{"formula": "TiSn3S8", "sg": "P2/m", "xc": "LDA", "atomic volume [Å³ per atom]": 20.5}